Calculated properties

[a mean-field microkinetic model on rev-vdW-DF2 (worse than guessing on published processes)] Mo thermal ALD on Mo(110) with Mo(CO)₆ as the precursor and (CH₃)₂NNH₂ as the co-reactant, doses: 10 Pa for 2 s then 100 Pa for 10 s, with 5 s purges (remark: this model missed its lab check; the model has no sink for the precursor's carbon, so any that stays limits growth; saturation is unsure, as dense layers rebuild the surface; unlimited, CVD-like growth from an endless supply of gas, with solid C favoured; the precursor alone deposits more if its residues can form a compound): net GPC (Mo, 300 °C) = 0.32 atoms/nm²